Simulation summary

At the r2SCAN+rVV10 level, intermetallic BaZnGa (P-6m2, No. 187) shows an atomic volume of 28.1 Å^3/atom. At the r2SCAN+rVV10 level, Bi4SiTe7 (P-3m1) shows an atomic volume of 33.2 Å^3/atom.